DFT results

CaPt3B in P-6m2 was studied in r2SCAN, where its L* value equals 83, its CIE 1976 a* coordinate equals -1, its b* value equals 0.00 and its CIELAB chroma C* equals 1. Within r2SCAN, PrCuSn2 in Cmcm is found to have a L* value of 80, a CIE 1976 a* coordinate of 1, a b* value of 3 and a CIELAB chroma C* of 3. Within r2SCAN, Cu2Ga3Al in P-4m2 is found to have a L* value of 82, a CIE 1976 a* coordinate of -7, a b* value of -11 and a CIELAB chroma C* of 13. WAlB in Cmcm was studied in r2SCAN, where its L* value equals 69, its CIE 1976 a* coordinate equals 0.00, its b* value equals -6 and its CIELAB chroma C* equals 6. Sr2Ag3Ge in Pmm2 was studied in r2SCAN, where its L* value equals 76, its CIE 1976 a* coordinate equals -5, its b* value equals -5 and its CIELAB chroma C* equals 7. MgRhCuIn in Pmmm was studied in r2SCAN, where its L* value equals 74, its CIE 1976 a* coordinate equals 4, its b* value equals 3 and its CIELAB chroma C* equals 5. Within r2SCAN, Mg3Rh3Ga2B in P-62m is found to have a L* value of 77, a CIE 1976 a* coordinate of -1, a b* value of 1 and a CIELAB chroma C* of 1. Within r2SCAN, copper diselenide in P6_3/mmc is found to have a L* value of 77, a CIE 1976 a* coordinate of -5, a b* value of 29 and a CIELAB chroma C* of 30. beta-Ag2Te in P21/c was studied in r2SCAN, where its L* value equals 71, its CIE 1976 a* coordinate equals 0.00, its b* value equals -3 and its CIELAB chroma C* equals 3. Within r2SCAN, Ce2Ni3Os in R-3m is found to have a L* value of 84, a CIE 1976 a* coordinate of -1, a b* value of 5 and a CIELAB chroma C* of 5. Within r2SCAN, NiAlSi in R-3m is found to have a L* value of 67, a CIE 1976 a* coordinate of 3, a b* value of -13 and a CIELAB chroma C* of 13. ZrPd2Pt8 in C2/m was studied in r2SCAN, where its L* value equals 86, its CIE 1976 a* coordinate equals 0.00, its b* value equals 6 and its CIELAB chroma C* equals 6. Within r2SCAN, NiPt2Sn4 in R-3m is found to have a L* value of 80, a CIE 1976 a* coordinate of -1, a b* value of -2 and a CIELAB chroma C* of 2. Within r2SCAN, Yb2Pt2Pb in P4/mbm is found to have a L* value of 79, a CIE 1976 a* coordinate of 2, a b* value of -1 and a CIELAB chroma C* of 2. Hf3TaN2 in Cmcm was studied in r2SCAN, where its L* value equals 71, its CIE 1976 a* coordinate equals 4, its b* value equals -5 and its CIELAB chroma C* equals 6. CaRhIn2 in Cmcm was studied in r2SCAN, where its L* value equals 76, its CIE 1976 a* coordinate equals 3, its b* value equals 4 and its CIELAB chroma C* equals 5.